Simulation summary

Formula	Theory	Nearest-neighbor Re distance at the lowest-energy site [Å]	Vertical adatom height in the most favourable adsorption site, referenced to the clean surface's outermost atom [Å]	Bader charge at the most stable site [e]	Magnitude of the Hirshfeld atomic spin population N↑ − N↓ of the adatom at the minimum-energy site [μ_B]	Relative energy of the hcp site with respect to the fcc site [eV]
Cu adatom on Re(0001)	r2SCAN+rVV10	2.53	1.97	-0.03	0.00	-0.122